Simulation summary

| Formula | System | Method | Remark | Segregation energy at the most favorable site relative to the corresponding bulk NiSi site, negative if segregating [eV] |
|---|---|---|---|---|
| Co on the Ni site at the (110) twin boundary in MnP-type NiSi | solute coverage 1.47 atoms/nm² | DFT (r2SCAN) | not checked against measurements; the solute's site lies off the boundary plane | -0.01 |